Computed values

Within PBE+D3(BJ), the neutral point defect Se_Pt in ZrPtSe3Te (P3m1, no. 156) (relative to the pure elements, supercell of 24 atoms) is found to have a defect formation energy of 1.55 eV. Within DFT (PBEsol), ordered FeSn0.5Ge0.5 (P-6m2, no. 187) is found to have a cell length a of 4.991 Å and a unit-cell edge length c of 8.701 Å.